Relaxed structures from a DFT study of the reaction O-H* + ZrBr4 → O-ZrBr3* + HBr (first ligand exchange) on α-cristobalite SiO2(101) with 4.9 single silanols per nm²

They can include metastable forms, forms that only their symmetry keeps from distorting, and reference structures, such as a clean host or a free molecule. Many lattices were held, and may come from another functional. Learned potentials proposed many of the starting structures, and made any amorphous part.

A slab (3 Br, 15 H, 64 O, 32 Si and 1 Zr atoms), relaxed in r2SCAN+rVV10 with the first 40 atoms held:
115
Lattice="12.8567 0 0 -2.0524 12.6918 0 0 0 25" pbc="T T F"
H 7.08 2.814 6
H 3.353 5.987 6
H -0.375 9.16 6
H 8.755 12.333 6
H 1.73 0.184 6.474
H 10.859 3.357 6.474
H 7.132 6.53 6.474
H 3.405 9.703 6.474
O 5.86 1.102 7.332
O 2.133 4.275 7.332
O 11.262 7.448 7.332
O 7.535 10.621 7.332
Si 6.589 2.542 7.355
Si 2.862 5.715 7.355
Si -0.866 8.888 7.355
Si 8.264 12.061 7.355
Si 2.254 0.294 7.843
O 9.266 0.518 7.774
Si 11.383 3.467 7.843
O 5.539 3.691 7.774
Si 7.656 6.64 7.843
O 1.812 6.864 7.774
Si 3.929 9.813 7.843
O 10.942 10.037 7.774
O 0 2.816 7.898
O 9.129 5.989 7.898
O 5.402 9.162 7.898
O 1.675 12.335 7.898
Si 5.232 0.017 8.345
O 2.383 1.84 8.29
Si 1.505 3.19 8.345
O 11.512 5.013 8.29
Si 10.634 6.363 8.345
O 7.785 8.186 8.29
Si 6.907 9.536 8.345
O 4.058 11.358 8.29
O 7.806 2.577 8.414
O 4.078 5.75 8.414
O 0.351 8.923 8.414
O 9.48 12.096 8.414
Si 9.103 1.72 8.847
Si 5.381 4.893 8.848
O 10.41 2.671 8.866
O 6.681 5.85 8.867
Si 1.648 8.066 8.86
O 2.956 9.015 8.867
Si 10.776 11.239 8.852
O -0.772 12.189 8.869
O 5.291 0.657 9.826
O 1.555 3.786 9.848
O 10.676 7.007 9.821
O 6.911 10.152 9.839
O 8.876 1.148 10.337
O 5.203 4.299 10.34
O 10.532 10.688 10.35
O 1.432 7.52 10.367
O 1.85 11.567 11.14
O 0.084 2.095 11.231
O 9.249 5.296 11.201
Si 4.64 0.314 11.254
Si 0.896 3.495 11.289
Si 10.021 6.72 11.262
O 5.522 8.481 11.324
Si 6.298 9.9 11.31
O 3.556 1.466 11.618
O -0.1 4.709 11.646
O 8.989 7.903 11.625
O 5.284 11.102 11.678
Si 9.406 1.338 11.852
Si 5.707 4.499 11.865
Si 1.932 7.671 11.906
Si 11.06 10.835 11.872
O 10.859 0.657 12.01
O -0.311 10.217 11.969
O 7.183 3.893 12.104
O 3.405 7.042 12.061
O 9.577 2.896 12.247
O 5.78 6.049 12.281
Si 1.215 10.611 12.291
O -1.678 12.382 12.342
O 5.764 0.353 12.414
Si 12.381 1.065 12.355
O 2.054 3.434 12.432
Si 8.731 4.269 12.351
O 11.187 6.714 12.381
Si 4.934 7.425 12.412
O 2.026 9.223 12.365
O 7.491 9.923 12.401
Si 3.425 2.638 12.711
O 8.356 0.607 12.834
O 4.667 3.658 12.789
Si -0.359 5.849 12.769
Si 8.785 9.029 12.776
O 10.072 10.009 12.845
Si 5.077 12.246 12.802
O 0.908 6.847 12.853
O 1.327 11.481 13.662
O 12.526 1.837 13.781
O 8.944 4.969 13.808
O 4.995 8.014 13.911
O 3.384 1.888 14.202
H 9.848 4.939 14.156
O -0.727 5.126 14.182
O 8.475 8.323 14.202
O 4.902 11.519 14.235
H -0.406 4.223 14.3
H 8.683 7.385 14.291
H 5.822 8.368 14.255
H 0.042 1.344 14.528
H 3.926 2.374 14.849
H 4.96 12.058 15.033
Zr 1.526 12.397 15.336
Br 1.297 0.238 16.279
Br 5.528 1.145 16.267
Br 2.055 10.418 16.74
